DFT results

crystal  theory  remark  Ru-H distance in the transition state (breaking bond) [Å]  magnitude of the transition state's imaginary frequency (rigid slab) [cm-1]  net Bader charge on the adsorbate in the transition state [e]  zero-point correction to the forward barrier [eV]
elementary step RuH(PF3)2* → Ru(PF3)2* + H* on the Ru/Si-terminated (110) surface of RuSi in the CsCl structure type  rev-vdW-DF2  -  2.87  73  -0.77  -0.08
H atom transfer from adsorbed RuHCl3 to the Al-terminated RuAl(100) surface, leaving RuCl3*  rev-vdW-DF2  -  2.05  508  -3.04  -0.11
the reaction RuHOF3* → RuOF3* + H* on Ru(0001)  rev-vdW-DF2  further bonds break past the saddle  2.21  577  -1.39  -0.08